DFT results

crystal  case  theory  remark  stable defect charge from VBM to CBM of amorphous In3GaZn2O8 [e]
interstitial Ga atom in the vicinity of the a-HfO2/a-In3GaZn2O8 interface  3.5 Å into the amorphous HfO2 from interface 1, bonded to 5 O at charge +3, bonded to 1 Hf + 3 O at charge +1  HSE  one site in one model; shallow levels aren't counted  3